DFT results

Hg2 Yb1 [P6/mmm, No. 191] by OFR2 -> calculated band gap 0.00 eV